{"compound": "Rb3CoO3Br", "space_group": "P63/m", "method": "r2SCAN+U", "remark": "the magnetic order is undecided", "largest atomic moment [μB]": 1.01, "magnetisation [T]": 0.06, "lead of parallel spins over the best other order [meV per magnetic atom]": 0.0}
{"compound": "LaVF7", "space_group": "Pmmn", "method": "r2SCAN+rVV10", "largest atomic moment [μB]": 0.73, "magnetisation [T]": 0.00, "lead of parallel spins over the best other order [meV per magnetic atom]": -10}
{"compound": "NaCeSe2", "space_group": "R-3m", "method": "r2SCAN", "largest atomic moment [μB]": 1.01, "magnetisation [T]": 0.00, "lead of parallel spins over the best other order [meV per magnetic atom]": 0.0}
{"compound": "AlMoSCl4", "space_group": "C2/c", "method": "r2SCAN+U+rVV10", "largest atomic moment [μB]": 2.03, "magnetisation [T]": 0.00, "lead of parallel spins over the best other order [meV per magnetic atom]": -11.5}
{"compound": "LaMn6GaGe5", "space_group": "Cm", "method": "r2SCAN", "largest atomic moment [μB]": 3.40, "magnetisation [T]": 0.00, "size of the spin polarisation at Fermi level [%]": 0.0, "lead of parallel spins over the best other order [meV per magnetic atom]": -38}
{"compound": "K4CoMo4O15", "space_group": "P-3", "method": "r2SCAN+U", "largest atomic moment [μB]": 2.62, "magnetisation [T]": 0.00, "lead of parallel spins over the best other order [meV per magnetic atom]": -1}
{"compound": "Sr2FeSbO6", "space_group": "I4/m", "method": "r2SCAN", "largest atomic moment [μB]": 3.90, "magnetisation [T]": 0.00, "lead of parallel spins over the best other order [meV per magnetic atom]": -61.1}
{"compound": "EuGa2", "space_group": "Immm", "method": "r2SCAN", "largest atomic moment [μB]": 6.82, "magnetisation [T]": 1.23, "size of the spin polarisation at Fermi level [%]": 80, "lead of parallel spins over the best other order [meV per magnetic atom]": 19}